First-principles data

With DFT-HSE06, we obtain for a Pd_Zr center in m-zirconia (charge -3, spin 1/2, about C1 symmetry, nucleus: O with 2 Zr at 1.95 to 2.06 Å and 1 Pd at 2.09 Å, 2.09 Å from the atom with the most spin) a principal component of A(¹⁷O) with the smallest absolute value of -39.8 MHz, an intermediate-magnitude principal value of the ¹⁷O hyperfine tensor of -40.1 MHz, a principal component of A(¹⁷O) with the largest absolute value of -58.0 MHz and a core spin-polarisation contribution to A_iso(¹⁷O) of 3.99 MHz.
Calculations on S_O-C_Si in quartz (silica) (No. 154) (charge -1, spin 1/2, about C1 symmetry, nucleus: O with 1 C at 1.33 Å and 1 Si at 1.60 Å, 1.33 Å from the atom with the most spin) with DFT-HSE06 (remark: a lower, rearranged state exists) yield a principal component of A(¹⁷O) with the smallest absolute value of -56.2 MHz, an intermediate-magnitude principal value of the ¹⁷O hyperfine tensor of -57.0 MHz, a principal component of A(¹⁷O) with the largest absolute value of -98.8 MHz and a core spin-polarisation contribution to A_iso(¹⁷O) of 8.92 MHz.
Calculations on Hf_Al-F_O in α-alumina (charge -1, spin 1/2, about C1 symmetry, nucleus: O with 4 Al at 1.87 to 2.01 Å, 3.32 Å from the atom with the most spin) with DFT-HSE06 yield a principal component of A(¹⁷O) with the smallest absolute value of -39.1 MHz, an intermediate-magnitude principal value of the ¹⁷O hyperfine tensor of -39.3 MHz, a principal component of A(¹⁷O) with the largest absolute value of -57.5 MHz and a core spin-polarisation contribution to A_iso(¹⁷O) of 4.24 MHz.
Calculations on H_i-Al_Y in C-type yttrium oxide (charge 0, spin 1/2, on the Y site with 6 O at a mean 2.28 Å, about C1 symmetry, nucleus: O with 4 Y at 2.23 to 2.31 Å and 1 H at 2.49 Å, 2.49 Å from the atom with the most spin) with DFT-HSE06 (remark: this charge is never the stable one) yield a principal component of A(¹⁷O) with the smallest absolute value of -4.49 MHz, an intermediate-magnitude principal value of the ¹⁷O hyperfine tensor of -4.59 MHz, a principal component of A(¹⁷O) with the largest absolute value of -22.0 MHz and a core spin-polarisation contribution to A_iso(¹⁷O) of 4.68 MHz.
With DFT-HSE06, we obtain for Ta_Hf-Sr_Hf in monoclinic hafnium oxide (charge 0, spin 1/2, about C1 symmetry, nucleus: O with 1 O at 2.08 Å and 4 Hf at 2.19 to 2.46 Å, 2.08 Å from the atom with the most spin) a principal component of A(¹⁷O) with the smallest absolute value of -11.7 MHz, an intermediate-magnitude principal value of the ¹⁷O hyperfine tensor of -12.8 MHz, a principal component of A(¹⁷O) with the largest absolute value of -219 MHz and a core spin-polarisation contribution to A_iso(¹⁷O) of 59.1 MHz.
Calculations on Si_Hf-Si_Hf in hafnon (hafnium silicate) (charge +2, spin 1, about C1 symmetry, nucleus: O with 1 Si at 1.59 Å and 1 Hf at 2.08 Å, 3.07 Å from the atom with the most spin) with DFT-HSE06 yield a principal component of A(¹⁷O) with the smallest absolute value of -9.05 MHz, an intermediate-magnitude principal value of the ¹⁷O hyperfine tensor of -10.4 MHz, a principal component of A(¹⁷O) with the largest absolute value of -15.9 MHz and a core spin-polarisation contribution to A_iso(¹⁷O) of 1.83 MHz.
Calculations on a Ni_Ti center in rutile titanium dioxide (charge -2, spin 1, about D2h symmetry, nucleus: O with 2 Ti at 1.87 Å and 1 Ni at 2.04 Å, 2.04 Å from the atom with the most spin, mean of 2 alike) with DFT-HSE06 yield a principal component of A(¹⁷O) with the smallest absolute value of -20.0 MHz, an intermediate-magnitude principal value of the ¹⁷O hyperfine tensor of -20.2 MHz, a principal component of A(¹⁷O) with the largest absolute value of -27.0 MHz and a core spin-polarisation contribution to A_iso(¹⁷O) of 0.95 MHz.
With DFT-HSE06, we obtain for Sc_Hf-F_O in HZO (No. 7) (polar orthorhombic phase, Hf and Zr in alternate (001) planes, charge -1, spin 1/2, on the O site with 2 Hf and 1 Zr at a mean 2.11 Å, about C1 symmetry, nucleus: O with 2 Hf at 2.03 to 2.16 Å and 1 Zr at 2.12 Å, 3.51 Å from the atom with the most spin) a principal component of A(¹⁷O) with the smallest absolute value of -18.8 MHz, an intermediate-magnitude principal value of the ¹⁷O hyperfine tensor of -18.9 MHz, a principal component of A(¹⁷O) with the largest absolute value of -29.0 MHz and a core spin-polarisation contribution to A_iso(¹⁷O) of 2.28 MHz.
With DFT-HSE06, we obtain for Zr_Ga-Li_Ga in beta-gallium oxide (No. 12) (charge 0, spin 1/2, on the Ga site with 4 O at a mean 1.84 Å and the Ga site with 6 O at a mean 2.00 Å, about C1 symmetry, nucleus: O with 2 Ga at 1.89 to 2.00 Å and 1 Li at 1.94 Å, with the most spin) a principal component of A(¹⁷O) with the smallest absolute value of 64.1 MHz, an intermediate-magnitude principal value of the ¹⁷O hyperfine tensor of 66.8 MHz, a principal component of A(¹⁷O) with the largest absolute value of -312 MHz and a core spin-polarisation contribution to A_iso(¹⁷O) of 108 MHz.